A-site-ordered BaLaMn2O6 was studied in r2SCAN+U, where its plasma energy equals 3.51 eV, its root mean square (RMS) electron velocity on the Fermi surface equals 7.75 ×10⁵ m/s, its figure of merit ρ_0λ equals 31.0 ×10⁻¹⁶ Ω m², its minimum unscreened plasma frequency equals 3.49 eV, its max. plasma freq. equals 3.54 eV and its ρ_0λ along the best axis equals 30.7 ×10⁻¹⁶ Ω m².
Ag1 Rb2 S6 U2 (#12) was studied in HSE06 hybrid DFT, where its theoretical lowest direct bandgap equals 0.53 eV.
Within r2SCAN meta-GGA, Bi1 Eu2 S4 (#62) is found to have a stiffness coefficient c44 of 38.2 GPa, a stiffness coefficient c55 of 27.7 GPa and a stiffness coefficient c66 of 34.1 GPa.
Within r2SCAN meta-GGA, Co3 V1 (#194) is found to have a number of electrons in occupied 3d states per V atom of 3.9, an occupied V 3d band center relative to the Fermi level of -2.79 eV, a number of electrons in occupied 3d states per Co atom of 7.8 and an occupied Co 3d band center relative to the Fermi level of -2.44 eV.